Formula, Space group, System, Method, Work function [eV]
Ni2PTe2, P63/mmc, "two-dimensional structure, 2 layers", HSE06+D3(BJ), 4.46